| compound | space group | functional | result |
|---|---|---|---|
| Cs2LiAlP2 | Ibam | r2SCAN + spin-orbit coupling | VB spin splitting 0.00 meV; valence-band spin-splitting constant 0.00 eV Å; conduction-band spin splitting 0.00 meV; spin-splitting coefficient αCB 0.00 eV Å |
| BaP8 | P-1 | r2SCAN + spin-orbit coupling | VB spin splitting 0.00 meV; valence-band spin-splitting constant 0.00 eV Å; conduction-band spin splitting 0.00 meV; spin-splitting coefficient αCB 0.00 eV Å |
| Ca3Ce2HfP6 | C2/m | r2SCAN + spin-orbit coupling | VB spin splitting 0.00 meV; valence-band spin-splitting constant 0.00 eV Å; conduction-band spin splitting 0.00 meV; spin-splitting coefficient αCB 0.00 eV Å |
| Br12Cs4InSb | P4/mmm, tetragonal | r2SCAN + spin-orbit coupling | VB spin splitting 0.00 meV; valence-band spin-splitting constant 0.00 eV Å; conduction-band spin splitting 0.00 meV; spin-splitting coefficient αCB 0.00 eV Å |
| ClFO7Pb2Se2Ti | P21, monoclinic | r2SCAN + spin-orbit coupling | VB spin splitting 5 meV; conduction-band spin splitting 0.00 meV |
| zinc carbodiimide | I-42d, tetragonal | r2SCAN + spin-orbit coupling | VB spin splitting 2 meV; conduction-band spin splitting 0.00 meV |
| Br3ClCs2Pt | Amm2, orthorhombic | r2SCAN + spin-orbit coupling | VB spin splitting 0.00 meV; conduction-band spin splitting 0.00 meV |
| SrInF5 | C2/c | r2SCAN + spin-orbit coupling | VB spin splitting 0.00 meV; valence-band spin-splitting constant 0.00 eV Å; conduction-band spin splitting 0.00 meV; spin-splitting coefficient αCB 0.00 eV Å |
| C14H12N2O4 | P-1, triclinic | r2SCAN + spin-orbit coupling | VB spin splitting 0.00 meV; valence-band spin-splitting constant 0.00 eV Å; conduction-band spin splitting 0.00 meV; spin-splitting coefficient αCB 0.00 eV Å |
| BS6Y3 | Cmc21, orthorhombic | r2SCAN + spin-orbit coupling | VB spin splitting 0.00 meV; conduction-band spin splitting 0.00 meV |
| zinc phosphinate | Pmma, orthorhombic | r2SCAN + spin-orbit coupling | VB spin splitting 0.00 meV; valence-band spin-splitting constant 0.00 eV Å; conduction-band spin splitting 0.00 meV; spin-splitting coefficient αCB 0.00 eV Å |
| Mg3P2 | P42/nmc | r2SCAN + spin-orbit coupling | VB spin splitting 0.00 meV; valence-band spin-splitting constant 0.00 eV Å; conduction-band spin splitting 0.00 meV; spin-splitting coefficient αCB 0.00 eV Å |
| CsNaSeF6 | P312 | r2SCAN + spin-orbit coupling | VB spin splitting 16 meV; conduction-band spin splitting 240 meV |
| BiBr6Na2Tl | R3, rhombohedral | r2SCAN + spin-orbit coupling | VB spin splitting 17 meV; valence-band spin-splitting constant 0.24 eV Å; conduction-band spin splitting 110 meV; spin-splitting coefficient αCB 0.58 eV Å |
| Li2Rb2S4Ti | P42/mcm, tetragonal | r2SCAN + spin-orbit coupling | VB spin splitting 0.00 meV; valence-band spin-splitting constant 0.00 eV Å; conduction-band spin splitting 0.00 meV; spin-splitting coefficient αCB 0.00 eV Å |
| BGaHO9P2Rb | P21/c, monoclinic | r2SCAN + spin-orbit coupling | VB spin splitting 0.00 meV; valence-band spin-splitting constant 0.00 eV Å; conduction-band spin splitting 0.00 meV; spin-splitting coefficient αCB 0.00 eV Å |
| BiMoNaO8W | I-4, tetragonal | r2SCAN + spin-orbit coupling | VB spin splitting 53 meV; conduction-band spin splitting 160 meV |
| BrCs4FS | P21/m, monoclinic | r2SCAN + spin-orbit coupling | VB spin splitting 0.00 meV; valence-band spin-splitting constant 0.00 eV Å; conduction-band spin splitting 0.00 meV; spin-splitting coefficient αCB 0.00 eV Å |
| Pb2(BO3)Br | P321 | r2SCAN + spin-orbit coupling | VB spin splitting 69 meV; conduction-band spin splitting 130 meV; spin-splitting coefficient αCB 0.75 eV Å |
| BaMg(CO3)2 | R-3 | r2SCAN + spin-orbit coupling | VB spin splitting 0.00 meV; valence-band spin-splitting constant 0.00 eV Å; conduction-band spin splitting 0.00 meV; spin-splitting coefficient αCB 0.00 eV Å |
| dipotassium trithionate | Pnma, orthorhombic | r2SCAN + spin-orbit coupling | VB spin splitting 0.00 meV; valence-band spin-splitting constant 0.00 eV Å; conduction-band spin splitting 0.00 meV; spin-splitting coefficient αCB 0.00 eV Å |
| TlVO2(SO4)·3H2O | P21, monoclinic | r2SCAN + spin-orbit coupling | VB spin splitting 0.00 meV; conduction-band spin splitting 0.00 meV |
| Rb3TlO3 | P21/c | r2SCAN + spin-orbit coupling | VB spin splitting 0.00 meV; valence-band spin-splitting constant 0.00 eV Å; conduction-band spin splitting 0.00 meV; spin-splitting coefficient αCB 0.00 eV Å |
| HAsO2 | Pna21 | r2SCAN + spin-orbit coupling | VB spin splitting 0.00 meV; conduction-band spin splitting 55 meV |
| AlBa2S4 | P-1, triclinic | r2SCAN + spin-orbit coupling | VB spin splitting 0.00 meV; valence-band spin-splitting constant 0.00 eV Å; conduction-band spin splitting 0.00 meV; spin-splitting coefficient αCB 0.00 eV Å |
| Au4Sn4Ti3 | I-42m, tetragonal | r2SCAN + spin-orbit coupling | VB spin splitting 0.00 meV; valence-band spin-splitting constant 0.21 eV Å; conduction-band spin splitting 21 meV; spin-splitting coefficient αCB 0.23 eV Å |
| Au2CaSiTe4 | I222, orthorhombic | r2SCAN + spin-orbit coupling | VB spin splitting 57 meV; valence-band spin-splitting constant 0.42 eV Å; conduction-band spin splitting 0.00 meV; spin-splitting coefficient αCB 0.06 eV Å |
| C4H14Br2N2 | P21/c | r2SCAN + spin-orbit coupling | VB spin splitting 0.00 meV; valence-band spin-splitting constant 0.00 eV Å; conduction-band spin splitting 0.00 meV; spin-splitting coefficient αCB 0.00 eV Å |
| As4Ba3Li4 | Immm, orthorhombic | r2SCAN + spin-orbit coupling | VB spin splitting 0.00 meV; valence-band spin-splitting constant 0.00 eV Å; conduction-band spin splitting 0.00 meV; spin-splitting coefficient αCB 0.00 eV Å |
| Ba2SrTe3 | P-3m1 | r2SCAN + spin-orbit coupling | VB spin splitting 0.00 meV; valence-band spin-splitting constant 0.00 eV Å; conduction-band spin splitting 0.00 meV; spin-splitting coefficient αCB 0.00 eV Å |
| CaClSeTl | R3m, rhombohedral | r2SCAN + spin-orbit coupling | VB spin splitting 5 meV; valence-band spin-splitting constant 0.16 eV Å; conduction-band spin splitting 100 meV; spin-splitting coefficient αCB 0.52 eV Å |
| cobalt arsenide sulfide | P213, cubic | r2SCAN + spin-orbit coupling | VB spin splitting 46 meV; conduction-band spin splitting 7 meV |